Calculated properties

| Formula | Symmetry | Case | Method | Remark | Result |
|---|---|---|---|---|---|
| gamma-Sn₂Bi₂O₇ | - | conduction electrons | r2SCAN + SOC | - | thermoelectric power (TEP) at 900 K with doping of 1e+18 per cubic centimetre -647 uV/K; thermoelectric power (TEP) at 900 K with doping of 1e+19 per cubic centimetre -451 uV/K; thermoelectric power (TEP) at 900 K with doping of 1e+20 per cubic centimetre -270 uV/K; thermoelectric power (TEP) at 900 K with doping of 1e+21 per cubic centimetre -150 uV/K |
| Mg₂Ba₂As₂O | C2/m | for T = 300 K | DFT-r2SCAN | - | phonon thermal conductivity along the a axis 2.4 W/(m K); b-axis lattice thermal conductivity 1.9 W/(m K); κ_lat (c axis) 2.0 W/(m K) |
| ScAgSeS | R3m | - | r2SCAN + SOC | - | intrinsic carrier density at 900 K 7.1e+16 per cm³ |
| B4C | Cm | holes | PBEsol on HSE06 bands | Along at least one direction, the mobility isn't converged; The power factor isn't converged with the carriers' mesh of wavevectors | band-edge effective density of states at room temperature 1.2 ×10¹⁹ per cm³; modelled thermopower at room temperature for a carrier density of 1 × 10¹⁸ cm⁻³ 380 uV/K; modelled peak thermoelectric power factor at room temperature 29 μW/(cm K²); optical permittivity ε_opt 6.40; low-frequency dielectric constant ε(0) 7.6; high-energy cut-off of the phonon spectrum 206 meV |